Calculated properties

Q: What does r2SCAN meta-GGA give for interstitial F at the Σ11 (113)[1-10] symmetric tilt grain boundary in fluorite CoSi2 (1.07 solute atoms per nm²)?
A: The nearest-neighbour F–Si spacing (minimum) is 1.74 Å and the change in grain boundary normal expansion with respect to the clean boundary is 0.01 Å.

Q: What does PBEsol (partly with r2SCAN force constants) + T-matrix and Boltzmann transport give for a germanium substitutional on gallium in beta-Ga2O3 (tetrahedral Ga site, charge +1, no free-carrier scattering, 1e20 defects/cm³) (remark: the same calculation in r2SCAN missed its lab check on dopants that give free carriers)?
A: The average inverse relaxation time for phonon-defect scattering at 1.5 THz (mass term only) is 0.00088 ns⁻¹, the average inverse relaxation time for phonon-defect scattering at 2 THz (mass term only) is 0.0038 ns⁻¹, the average inverse relaxation time for phonon-defect scattering at 3 THz (mass term only) is 0.032 ns⁻¹, the average inverse relaxation time for phonon-defect scattering at 4 THz (mass term only) is 0.16 ns⁻¹ and the average inverse relaxation time for phonon-defect scattering at 6 THz (mass term only) is 0.15 ns⁻¹.

Task: estimate the r2SCAN+rVV10 result for Pca2₁ HfO2 with 12.5% La on cation sites and 6.25% F on anion sites (stress-free, one quasi-random Hf28La4O60F4 cell, uniform polarization reversal through the tetragonal structure) (remark: the tetragonal structure is distorted).
Answer: cell volume per cation at the saddle point 35.19 Å³ and calculated VBM–CBM gap (at the transition state) 4.75 eV

Q: What does rev-vdW-DF2//r2SCAN+rVV10 give for an inhibitor layer of pinacolborane (bound by HBpin → BC6H12O2* + ½ H2) on clean Ru(0001) (1.57 nm² cell) (remark: r2SCAN+rVV10 missed its lab check on layers' densities and losses)?
A: The saturation density of molecules, until sites are exhausted or further molecules bind over 1.6 eV more weakly than the first is 2.5 molecules per nm².

Q: What does r2SCAN+rVV10 give for a single Ni adatom on free-standing monolayer h-BN with a six-atom ring vacancy (where it lands) (remark: this method missed its lab check)?
A: The perpendicular distance from the mid-plane of the sheet is 0.01 Å.

Task: estimate the r2SCAN ΔSCF on r2SCAN+rVV10 geometries result for a C atom (in C12H14Hf; bonded to 3 H and C; one of 2 alike) of the adsorbed product of the step O-Hf(MeCp)2(OMe)* + H → O-Hf(MeCp)2* + MeOH (earlier: Hf(MeCp)2Me(OMe) binds at O-H and loses Me as CH4) on (101)-oriented α-cristobalite SiO2 with a single-silanol surface concentration of 4.9 × 10¹⁴ cm⁻² (coverage 0.61 per nm²) (remark: not checked against measurements; the product may have lower forms).
Answer: core-level C 1s binding-energy shift (relative to C bonded to 3 H and C in gaseous Hf(MeCp)2Me(OMe)) -0.25 eV, initial-state part of the C 1s shift (relative to C bonded to 3 H and C in gaseous Hf(MeCp)2Me(OMe)) 0.40 eV and final-state (screening) part of the C 1s shift (relative to C bonded to 3 H and C in gaseous Hf(MeCp)2Me(OMe)) -0.65 eV

Q: What does HSE06 hybrid DFT give for a hafnium–oxygen divacancy in monoclinic HfO2 (in its lowest form at each charge) (remark: not checked against measurements)?
A: The minimum principal component of the elastic dipole tensor, charge state -2, Fermi level at the valence band maximum (positive for expansion) is 0.3 eV, the intermediate principal value of the elastic dipole tensor (positive = expansive) for charge state -2, Fermi level at the VBM is 4.0 eV and the maximum eigenvalue of the elastic dipole tensor Pij for q = -2 and EF = E_VBM (positive = expansive) is 10.9 eV.

Q: What does RPBE//rev-vdW-DF2 give for AlH(CH3)2Br* dissociation to Al(CH3)2Br* + H* on the Al3Sc(111) surface exposing both Al and Sc (remark: only an estimate, as no saddle converged)?
A: The activation barrier relative to the adsorbed reactant is 0.06 eV.

Task: estimate the r2SCAN+rVV10 result for Al-doped rutile TiO2 with 2 Al replacing Ti and 1 O vacancy per 16 formula units (lowest arrangement found, (101) film at 0% biaxial strain, space group Fmm2, the ideal rutile cell's axes) (remark: not checked against measurements; functionals give different space groups; for one orientation of the dopants; the cell is polar, so this may be a frozen ferroelectric's response; undoped rutile TiO2 comes out much too soft; includes local shifts around the defects).
Answer: formal-charge ionic polarization 7.6 μC cm⁻²

Q: What does r2SCAN with semicore states give for an In atom (bonded to 5 O at 2.04 to 2.25 Å) in amorphous In2O3 (defect-free, quenched sample 2) (remark: such values missed their lab check, which had only other elements; a learned potential made the glass)?
A: The ¹¹⁵In quadrupolar coupling constant C_Q is -297 MHz.

Q: What does PBEsol ΔSCF on r2SCAN+rVV10 geometries give for an O atom (in C9H21O3Ti; bonded to C and Ti; accepting an H bond from O; one of 3 alike) of the adsorbed product of the step O-H* + Ti(OiPr)4 → O-Ti(OiPr)3* + iPrOH on surface-hydroxylated (0001) α-Al2O3 (areal density of bridging OH = 15.3 nm⁻²) (coverage 0.73 per nm²) (remark: its lab check passed, but had no case like this; the product may have lower forms)?
A: The O 1s XPS peak position on a binding-energy scale zeroed at the adsorbate-free surface's vacuum level and calibrated with one measured line is 535.00 eV and the ΔBE(O 1s) vs. the substrate peak is 0.66 eV.

Task: estimate the scalar-relativistic PBE0 result for a pair of neutral Ar and Kr atoms in vacuum (lowest electronic state found, relative to the separate atoms) (remark: the same calculation in r2SCAN missed its lab check on noble gases' repulsion below 80 eV).
Answer: E_int at R = 3 Å 0.193 eV, E_int at R = 3.25 Å 0.070 eV and E_int at R = 3.5 Å 0.021 eV